Computed values

According to SOGGA, As1 Ca2 P1 Pd2 [Cm] has a calculated energy band gap of 0.00 eV.
At the DFT (r2SCAN) level, Cd6S2SeTe3 [Cm] shows a direction-averaged hole mass mh (harmonic mean) of 0.237 m_e.
At the rMS-RPBEl level, Al2 Ga2 Mg1 (100) [I4/mmm] (4.1 Å slab) (remark: doubtful: it includes the strain energy of another functional's geometry) shows a surface energy per unit area of 0.80 J/m2.
According to hybrid DFT (HSE06), neutral Ge(Si) (next to 3 Ge, 3 Mo, 2 Si and 2 W) in Ge2 Mo1 Si2 W1 [Amm2] (36-site supercell, all Δμ = 0 relative to the elemental phases) (remark: doubtful: it includes the strain energy of another functional's geometry) has a formation energy E_f of 0.54 eV.
At the DFT-PBEsol level, Al3 Eu1 Zn1 [F222] shows a cell volume per atom of 19.7 Å3/atom.
At the DFT-PBEsol level, Cd2 Mg1 S3 (001) [Immm] (11.3 Å slab) shows an ionization potential of 5.39 eV.
According to hybrid DFT (HSE06), Mn2 Si1 W1 [P4/mmm] has a calculated E_gap (HOMO-LUMO) of 0.000 eV.
At the hybrid DFT (HSE06) level, Al7 Co1 Ir8 [Fd-3m] (pair in the far arrangement) (remark: doubtful: it includes the strain energy of another functional's geometry) shows a pair binding energy (negative = bound) of 0.556 eV.